{"formula": "SiGe(110)/RbTbS2(0001) interface", "xc": "r²SCAN+rVV10", "work of separation [J/m^2]": 0.34, "shortest interatomic distance across the interface [Å]": 3.57, "interface dipole [eV]": 3.11}
{"formula": "Mo/CdS(0001)", "xc": "r2SCAN", "interfacial energy [J/m^2]": 0.83}
{"formula": "Al in place of Si at the interface of NiSi(100) on Si(111)", "case": "1.3×10¹⁴ per cm²", "xc": "r2SCAN", "remark": "an idealized interface; this method failed its lab check", "change in electron barrier height upon doping [eV]": 0.04}
{"formula": "NbRh3(100)/PdS2(001) interface", "xc": "r²SCAN+rVV10", "shortest interatomic distance across the interface [Å]": 2.36, "interface dipole [eV]": -0.09}
{"formula": "RuAl(110) in contact with TeO2(100)", "xc": "r²SCAN+rVV10", "remark": "this method failed its lab check", "work of separation [J/m^2]": 1.43, "work of adhesion (capped at twice the metal surface energy) [J/m^2]": 1.43, "θc [deg]": 118}
{"formula": "monolayer WSe2 covered by a-Si0.6Al0.4O1.8", "xc": "dielectric-dependent PBE0", "remark": "a learned potential made the glass; this method failed its lab check", "calculated energy gap of the insulator [eV]": 8.708}
{"formula": "Ca2Ga2O5(010) on a TlF(100) substrate", "xc": "r²SCAN+rVV10 with HSE06 band edges", "VBO (film − the substrate) [eV]": -0.78, "CBO (film − the substrate) [eV]": -0.27}
{"formula": "amorphous Ti0.6Hf0.4O2 on Ge", "xc": "r2SCAN", "remark": "a learned potential made the glass; this method failed its lab check", "density of the dielectric [g/cm3]": 5.607, "ε∞ of the gate dielectric": 4.509}
{"formula": "Hg0.375Cd0.5Mg0.125S0.1875Se0.25Te0.5625/Hg0.0625Cd0.9375S0.125Se0.5625Te0.3125 heterostructure (substrate: ZnTe(110))", "xc": "HSE06 + SOC", "CBO (second layer − the first layer) [eV]": 0.002, "VBO (first layer − the second layer) [eV]": 0.224, "calculated band gap of the first layer [eV]": 0.790, "calculated band gap of the second layer [eV]": 1.016}
{"formula": "Pt-for-Ni substitution at the NiSi2/Si interface, NiSi2(110) ∥ Si(110)", "case": "1.59×10¹⁴ atoms/cm²", "xc": "r2SCAN", "remark": "another sort of site lies lower; an idealized interface; this method failed its lab check", "ΔE vs. main interface site (Si site, Si interior) [eV]": 1.81, "ΔE vs. main interface site (Si site, atomic layer 1 of Si) [eV]": -0.12, "impurity energy on the Ni sublattice in the first atomic plane of NiSi2, referenced to the principal interfacial site [eV]": 0.00, "energy at the Ni site in the second atomic layer of NiSi2 relative to the main interface site [eV]": 0.39, "E(Ni site, bulk NiSi2) − E(main interface site) [eV]": 0.36, "E(Si site, bulk NiSi2) − E(main interface site) [eV]": 0.23}
{"formula": "V/β-Ga2O3(001)", "xc": "r²SCAN with HSE06 band edges", "remark": "this method failed its lab check", "n-type Schottky barrier [eV]": 0.01, "p-type Schottky barrier [eV]": 4.18}
{"formula": "BaSnO3/LaAl0.5Lu0.5O3 heterostructure (substrate: NdScO3(001))", "xc": "a dielectric-dependent hybrid + SOC", "remark": "this method failed a lab check: barrier for electrons", "CBO (second layer − the first layer) [eV]": 3.625}
{"formula": "c-BN(100) on a CaWO4(001) substrate", "xc": "r²SCAN+rVV10 with HSE06 band edges", "VBO (film − the substrate) [eV]": 1.20, "CBO (film − the substrate) [eV]": 1.41}
{"formula": "MoSeS/MoSSe van der Waals heterostructure", "xc": "HSE06 with r²SCAN's spin-orbit shift", "calculated band gap of the bottom layer [eV]": 1.938, "calculated band gap of the top layer [eV]": 1.938}
{"formula": "P63/mmc Er(0001) on I4/mmm Ba2ZrO4(001)", "xc": "r²SCAN+rVV10", "shortest interatomic distance across the interface [Å]": 2.18, "interface dipole [eV]": 3.07}
{"formula": "Sb in place of Si at the interface of CoSi2(111) on Si(111), type A", "case": "1.95×10¹⁴ per cm²", "xc": "HSE06", "remark": "an idealized interface; the same calculation in r2SCAN failed its lab check", "change in electron barrier height upon doping [eV]": -0.11}
{"formula": "AlF3(11-20) on a GaSb(110) substrate", "xc": "r²SCAN+rVV10 with HSE06 band edges", "VBO (film − the substrate) [eV]": -7.74, "CBO (film − the substrate) [eV]": 2.39}
{"formula": "TaB2/Si(100)", "xc": "r2SCAN", "interfacial energy [J/m^2]": 1.46}
{"formula": "a-SiO2/largely crystalline HfO2 stack with a dipole layer of 50% Ga/50% In oxide", "xc": "r²SCAN with HSE06's opening", "remark": "a learned potential made the glass", "calculated energy gap of the slab [eV]": 4.140}
{"formula": "4H-SiC covered by a-Ti0.8Y0.2O1.63N0.18", "xc": "r²SCAN with hybrid band edges", "remark": "a learned potential made the glass; this method failed a lab check: barrier for electrons", "CBO (insulator − the semiconductor) [eV]": -0.519}
{"formula": "Pm-3m MgPd(110) on Pm-3m VIr3(110)", "xc": "r²SCAN+rVV10", "work of separation [J/m^2]": 3.53, "shortest interatomic distance across the interface [Å]": 2.58, "work function of the film minus that of the substrate [eV]": -0.45}
{"formula": "R-3c LaAlO3(10-14) on Cc Cu2SiSe3(010)", "xc": "r²SCAN+rVV10", "work of separation [J/m^2]": 1.54, "shortest interatomic distance across the interface [Å]": 1.67, "interface dipole [eV]": -2.04}
{"formula": "K2PdCl4(100) on a Bi2Se3(0001) substrate", "xc": "r²SCAN+rVV10 with HSE06 band edges", "VBO (film − the substrate) [eV]": -0.44}
{"formula": "Zr3Co/ZnO(000-1)", "xc": "r2SCAN", "interfacial energy [J/m^2]": -4.80}
{"formula": "Mo2S3/Ga2AsSb(001)", "xc": "r²SCAN with HSE06 band edges", "remark": "this method failed its lab check", "n-type Schottky barrier [eV]": 0.37, "p-type Schottky barrier [eV]": 0.04}
{"formula": "TiSi2(010) [Cmcm]/GeAsSe(001) interface", "xc": "r²SCAN+rVV10", "remark": "this method failed a lab check: work of separation", "work of separation [J/m^2]": 1.66}
{"formula": "NiB/AlGaN2(0001)", "xc": "r2SCAN", "interfacial energy [J/m^2]": 1.27}
{"formula": "R-3m LiPb(10-11) on I4/mmm CaO2(001)", "xc": "r²SCAN+rVV10 with HSE06 band edges", "remark": "this method failed a lab check: a barrier's change between two metals on one substrate", "n-type Schottky barrier [eV]": 1.16, "p-type Schottky barrier [eV]": 3.95}
{"formula": "tetragonal GeO2(100)/P(010) interface", "xc": "r²SCAN+rVV10", "work of separation [J/m^2]": 0.28, "shortest interatomic distance across the interface [Å]": 3.11, "interface dipole [eV]": 0.63}
{"formula": "TiRh3 on Si(001)", "xc": "r²SCAN with HSE06 band edges", "remark": "this method failed its lab check", "n-type Schottky barrier [eV]": 0.73, "p-type Schottky barrier [eV]": 0.39}
{"formula": "Mo3Ta on amorphous ZrO2", "xc": "r2SCAN", "remark": "a learned potential made the glass", "metal work function after separation from the dielectric [eV]": 4.119, "work of separation W_sep without relaxation [J/m^2]": 3.168}
{"formula": "Zn(0001) on CaSnO3(001) (orthorhombic perovskite structure)", "xc": "r²SCAN+rVV10 with HSE06 band edges", "n-type Schottky barrier [eV]": 0.71}